First-principles data

Crystal  Symmetry  Case  Method  Remark  Result
zinc indium gallium oxide (ZnInGaO$_{4}$)  R3m, no. 160  $\mathrm{B_{Ga}}$, ordered model, q = +2, B relaxed off-site, without phonon–carrier scattering, n$_{def}$ = 1×10²⁰ cm⁻³, T = 300 K, BTE-RTA  HSE06 (partly with r2SCAN force constants) + T-matrix and Boltzmann transport  the same calculation in r2SCAN missed its lab check on dopants that give free carriers; the defect's scattering is probably a little low; the real, disordered material conducts heat much less well  phonon frequency (below which 50% of the heat is carried) 1.3 THz; phonon mean free path (below which 50% of the heat is carried) 200 nm
rutile TiO$_{2}$  -  $\mathrm{Pt_{Ti}}$  r2SCAN  the spin is unsure  unpaired electrons (charge +2) 2; unpaired electrons (charge +1) 1; unpaired electrons (charge 0) 0.0; unpaired electrons (charge -1) 1; unpaired electrons (charge -2) 0.0; local moment on the Pt atom (charge +2, in its PAW sphere) 0.57 μB
Σ73 (830)[001] symmetric tilt grain boundary in fcc Cu  -  -  PBEsol  the same calculation in r2SCAN missed its lab check  grain boundary energy 1.103 J/m²
gaseous NiCpH  -  name: (cyclopentadienyl)hydridonickel  binary-encounter-Bethe (BEB) theory on Hartree-Fock orbitals with an ωB97M-V threshold  not checked against measurements; its ionization threshold is unsure; Hartree-Fock's electronic state may differ from DFT's  total electron-impact ionization cross section at 10 eV 0.365 Å²; total electron-impact ionization cross section at 12 eV 1.22 Å²; total electron-impact ionization cross section at 15 eV 2.51 Å²; total electron-impact ionization cross section at 20 eV 5.12 Å²; total electron-impact ionization cross section at 30 eV 9.06 Å²; total electron-impact ionization cross section at 50 eV 12.5 Å²
removal of one neutral chlorine atom from SF$_{5}$Cl⁺ in vacuum to leave SF$_{5}$⁺  -  -  ωB97M-V//ωB97X-D3(BJ)  not checked against measurements  dissociation energy at 0 K 0.27 eV
gas-phase reaction RuO4 + SiCl(OSiH3)3 → RuO3(OSi(OSiH3)3)Cl  -  second reactant: a molecular model of a chloride; surface modeled: silica  r2SCAN-D4//ωB97X-D3(BJ)  not checked against measurements; a species has a lower, rearranged form  reaction enthalpy at 298 K 75.5 kJ/mol
bare Ru(0001)  -  reaction Ru(tmm)(CO)3 → C7H5O3Ru* + H* (by C-H scission; Ru(tmm)(CO)3 = tricarbonyl(trimethylenemethane)ruthenium) at a full inhibitor layer of 1-hexyne (bound by BuCCH → C6H9* + ½ H2; 6.3 per nm²), less one molecule per cell,, 1.57 nm² cell, gas at 10 Pa  transition-state theory on rev-vdW-DF2//r2SCAN+rVV10  not checked against measurements; assumes that the H is carried off; with estimated vibrations  log10 of the net rate per site in s⁻¹, ignoring competing reactions (150 °C) -30.3; log10 of the net rate per site in s⁻¹, ignoring competing reactions (250 °C) -24.7; log10 of the net rate per site in s⁻¹, ignoring competing reactions (350 °C) -20.9
gaseous SiMe(OSiH3)⁻  -  doublet, anion of: methyl(siloxo)silicon  ωB97X-D3(BJ)  -  Hirshfeld charge on the central Si atom -0.27 e; Hirshfeld charge on the methyl ligand -0.28 e; Hirshfeld charge on the siloxo ligand -0.45 e; Hirshfeld spin population on the central Si atom 0.79; Hirshfeld spin population on the methyl ligand 0.10; Hirshfeld spin population on the siloxo ligand 0.12